First-principles data

RS-DDH run on WSTe (R3m), external pressure of 4.5 GPa finished: theoretical electronic band gap = 0.75 eV
HSE06 run on Pb3GeSSe3 (Cm), using the Pb3SnSSe3 cell parameters finished: theoretical electronic band gap = 1.09 eV
HSE06 run on In3GaAlN5 (R3m), +1.5% biaxial strain in the (10-10) plane finished: theoretical electronic band gap = 1.13 eV
OFR2 run on ZrSn2S4Se2 (P3m1), external pressure of 3 GPa finished: theoretical electronic band gap = 0.63 eV
PBEsol run on BaAgGa3 (I4mm), under biaxial strain of +2.4% in the (001) plane finished: theoretical electronic band gap = 0.00 eV
r2SCAN run on Ga2AlP2As (Imm2) finished: theoretical electronic band gap = 1.82 eV
v2-sregTM run on Cd4SbAsBr2 (I-4) finished: theoretical electronic band gap = 0.74 eV
HSE03 run on FePt2Ni (P4/mmm), under biaxial strain of -0.5% in the (001) plane finished: theoretical electronic band gap = 0.00 eV
HSE06 run on ZrPtS2Te2 (P3m1) finished: theoretical electronic band gap = 0.00 eV
TM run on Cu4Zn2Si2SeS7 (Pm) finished: theoretical electronic band gap = 1.29 eV
HSE06 run on In2O3 (C2/m), under uniaxial strain of +3% in the [100] direction, other dimensions fixed finished: theoretical electronic band gap = 1.92 eV [experimental value: In2O3 (Ia-3): optical gap 3.75 eV (undoped)]
HSE06 run on In2SnS (I-42d), using the In2SnSe cell parameters finished: theoretical electronic band gap = 0.00 eV